In₅NP₃As [Cm]; r2SCAN; ΔH_f: -0.24 eV per atom
TaNbW2Co12 [Fmm2]; HSE06; calculated band-gap energy: 0.00 eV
Ca4Zn3Cd [Fmmm]; PBEsol; calculated band-gap energy: 0.00 eV
NbV₄Pt₅(110) [P4/mmm], 7.6-Å-thick slab; HSE06 (remark: doubtful: it includes the strain energy of another functional's geometry); surface energy per unit area: 2.84 J m⁻²
PtCu₂ [P-3m1]; MEAM (force field); V/N: 13.3 Å³ per atom
In₄AlP₄Sb(100) [Imm2], 8.4-Å-thick slab; PBEsol; surface energy per unit area: 0.63 J m⁻²
L12 MnPt3 [Pm-3m], Co substituting for Mn, 1 in 8; HSE12s; maximum spin magnetic moment on a single atom: 4.438 Bohr magnetons
K₂CdPbO₄ [P2/m], neutral missing K atom (V_K) (site 2 of 2), cell size N_atoms = 32; r2SCAN+rVV10; total spin moment per cell: 1 Bohr magnetons; maximum spin magnetic moment on a single atom: 0.125 Bohr magnetons
Nb₃Mo₂CrC₆ [C2/m]; PBEsol; C–neighbour distance averaged over the 6 closest atoms: 2.209 Å
BaZn2Al5 [Immm], (100) surface, 6.3 Å film; GAM (remark: doubtful: it includes the strain energy of another functional's geometry); surface energy per unit area: 0.89 J m⁻²
Y₄AlS₃ [Cmmm]; r2SCAN; density of electronic states g(E) within roughly 0.4 eV on either side of the Fermi level: 0.341 states/eV per atom
Sr₂HfSnO₆ [P2₁/c], Sc dopant on a Hf site (Sc_Hf), on 1 of 4 sublattice sites; PBEsol (remark: doubtful: the moment doesn't fit the electron count, so bands are partly filled on this k-mesh); total spin moment per cell: 0.624 Bohr magnetons; maximum spin magnetic moment on a single atom: 0.066 Bohr magnetons
Cd₄Zn₃S₄Se₃ [R3m], Br dopant on a S site (Br_S) (site 3 of 4), on 1 of 12 sublattice sites; r2SCAN-L; calculated maximum gap around the Fermi energy: 0.801 eV; calculated gap between the highest occupied and lowest unoccupied levels: 0.000 eV
Ba₂Ti₁₃O₂₂ [Cmce]; r2SCAN; ΔH_f: -3.24 eV per atom
CoPdNi₃ [Cm]; PBEsol; magnetization M: 0.78 μB/atom
CdHgZn₂Se₄ [Pm]; WC (remark: doubtful: the gap is so narrow that the bands may be inverted); effective mass of electrons: 0.03 m_e
WMo₃S₄Se₄ [Pmm2], Te dopant on a Se site (Te_Se) (next to 3 Mo), on 1 of 8 sublattice sites; r2SCAN+rVV10+SOC; calculated maximum gap around the Fermi energy: 0.860 eV; calculated gap between the highest occupied and lowest unoccupied levels: 0.860 eV
NiCu, thin (001)-oriented layer, film thickness ca. 8 Å, Miller–Bravais indices {10-11} in the hexagonal parent, Co substitution at the outermost Cu positions; vdW-DF-cx (remark: doubtful: the cells may differ in a second way, such as a distortion that only some of them made, so their differences needn't come from the stated change); vacuum work function: 4.64 eV
KMgCuS₂ [P2/c], neutral Cu-on-Mg antisite defect (Cu_Mg), 40-atom supercell, elemental reference states; r2SCAN; formation enthalpy: 2.96 eV
CsGeO₆I [P312], neutral missing O atom (V_O), cell size N_atoms = 27; HSE06; mean outward relaxation of the nearest neighbours around the defect: 0.109 Å; maximum host-atom displacement Δr_max: 0.434 Å
Hf₅CoZn₄ [P4/mmm]; PBEsol; frequency of the lowest Γ-point optical mode (negative values denote imaginary frequencies): 33.02 cm⁻¹
Mg2Cd3S5 [R3m]; r2SCAN; unit-cell parameter a: 4.097 Å; c-axis lattice parameter: 50.13 Å
Li2MnTeO6 [C2], neutral Li vacancy (6-fold site), 30-atom cell, from the pure elements; PBEsol; formation enthalpy: 3.68 eV
Ti3TaC2N2 [R-3m]; HSE06; density of electronic states g(E) within roughly 0.2 eV on either side of the Fermi level: 0.287 states/eV per atom
Zr₃NbCu₂ [P4/mmm], Ta dopant on a Nb site (Ta_Nb), on 1 of 4 sublattice sites; r2SCAN; relative change in volume per atom: 0.381 %
Ni₄ZnO₅(100) [C2/m], 8.5-Å-thick slab; HSE06 (remark: not the ground state; doubtful); calculated band-gap energy: 0.38 eV
Ba2SeH2 [P-3m1]; HISS; calculated direct band gap: 3.653 eV
WMoRh2 [I4/mmm], neutral Mo-on-W antisite, 32-atom cell; PBEsol; density of electronic states g(E) within roughly 0.4 eV on either side of the Fermi level: 0.607 states/eV per atom
Ca2VO3 [Immm], N substituting for O (site 1 of 2), 1 in 24; HSE06; calculated maximum gap around the Fermi energy: 2.468 eV; calculated gap between the highest occupied and lowest unoccupied levels: 2.468 eV; total spin moment per cell: 1 Bohr magnetons; maximum spin magnetic moment on a single atom: 2.415 Bohr magnetons
La₈GeSe₄S₃ [R-3m], Br dopant on a Se site (Br_Se) (site 2 of 2), 12.5% Br-doped; HSE06; density of electronic states g(E) within roughly 0.4 eV on either side of the Fermi level: 0.368 states/eV per atom
Ti₂Ni₂CuAl₅(100) [P4/mbm], 8.7-Å-thick slab; HSE06; vacuum work function: 4.45 eV
MgZnSc₄Se₈ [F-43m]; HSE06 (remark: doubtful: it includes the strain energy of another functional's geometry); E_mix (ref. MgSc₂Se₄ and ZnSc₂Se₄, both Fd-3m): 1.313 meV atom⁻¹